Computed values

According to AM05, a germanium-on-aluminum substitution (Ge<sub>Al</sub>) in monoclinic Au<sub>2</sub>Zn<sub>2</sub>Al [P2/c] (1 of 6 replaced) has a DOS within ~0.4 eV of E<sub>F</sub> of 0.284 states/eV per atom.